BaMn2O9P2 [C2], T = 300 K / r2SCAN+U / phonon frequency below which 50% of the heat is carried for a grain size of 100 nm: 63 1/cm / phonon frequency below which 90% of the heat is carried for a grain size of 100 nm: 172 1/cm
titanite-type CaSi2O5 [C2/c] / r²SCAN (remark: without LO-TO splitting) / highest-frequency Γ mode without LO–TO splitting: 1025 1/cm